Task: estimate the r2SCAN+rVV10 result for tetragonal CHN.
Answer: theoretical electronic band gap 6.89 eV